Task: estimate the HSE06 result for threefold-coordinated N in 6 nm HfO<sub>2</sub> on 1.28 nm SiO<sub>2</sub>.
Answer: BE 0.000 eV

Task: estimate the r²SCAN+rVV10 result for the (110) surface of HfAu<sub>2</sub> intermetallic (I4/mmm, No. 139).
Answer: work function φ 4.56 eV